First-principles data

* Ba₃Sc₂O₇ (space group I4/mmm), neutral interstitial barium, 24-site supercell, all Δμ = 0 relative to the elemental phases: LDA (remark: doubtful: it includes the strain energy of another functional's geometry) defect formation enthalpy ΔHf -3.75 eV
* Y2PdGa7 (space group P4mm), neutral Ga vacancy (site 1 of 5), 30-atom cell, from the pure elements: PET-MAD-S 1.6 (machine-learned potential) defect formation enthalpy ΔHf 0.91 eV
* In₆P₄AsSb (space group C2), neutral vacant phosphorus site (site 1 of 4), 36-site supercell, all Δμ = 0 relative to the elemental phases: PET-OMat-S (machine-learned potential) defect formation enthalpy ΔHf 2.08 eV
* CaLa₉Y₂ (space group P4/mmm), neutral vacant yttrium site, 24-site supercell, all Δμ = 0 relative to the elemental phases: r2SCAN defect formation enthalpy ΔHf 1.24 eV
* RuNi₈ (space group I4/mmm), neutral ruthenium on the nickel site (next to 11 Ni and 1 Ru), Ni-rich environment, 27 atoms per supercell: LDA (remark: doubtful: it includes the strain energy of another functional's geometry) defect formation enthalpy ΔHf -0.69 eV
* Y₂IrNi₃Ga₄ (space group P-4m2), neutral vacant gallium site (site 3 of 3), 30-site supercell, all Δμ = 0 relative to the elemental phases: MACE-MPA-0 (machine-learned potential) defect formation enthalpy ΔHf 1.75 eV
* In₅GaAs₂Sb₄ (space group P1), neutral arsenic on the antimony site (site 4 of 4), 36-site supercell, all Δμ = 0 relative to the elemental phases: r2SCAN defect formation enthalpy ΔHf -0.21 eV
* PbCdSn₂Se₄ (space group P2/m), neutral cadmium on the tin site (site 2 of 2), 32-site supercell, all Δμ = 0 relative to the elemental phases: PBEsol defect formation enthalpy ΔHf -0.14 eV
* Nb6Si5 (space group C2/c), neutral Si vacancy (next to 8 Nb and 2 Si), 44-atom cell, Si-rich: r2SCAN defect formation enthalpy ΔHf 2.78 eV
* RbScS₂O₈ (space group P-3), neutral hydrogen interstitial, 36-site supercell, all Δμ = 0 relative to the elemental phases: r2SCAN+rVV10 defect formation enthalpy ΔHf 2.26 eV
* Ag₄CuIn (space group Cm), neutral hydrogen interstitial, 36-site supercell, all Δμ = 0 relative to the elemental phases: r2SCAN+D3(BJ) defect formation enthalpy ΔHf 0.39 eV
* RbTi₅Se₈ (space group C2/m), neutral vacant selenium site (site 3 of 4), 28-site supercell, all Δμ = 0 relative to the elemental phases: r2SCAN+D3(BJ) (remark: doubtful: it includes the strain energy of another functional's geometry) defect formation enthalpy ΔHf 3.73 eV